DFT results

| Crystal | Case | Method | Remark | Electronic contribution to the mean static polarizability [Å3] |
|---|---|---|---|---|
| gaseous V(NtBu)Cl3 | name: (tert-butylimido)trichlorovanadium | ωB97M-V without VV10//ωB97X-D3(BJ) | not checked against measurements | 20.7 |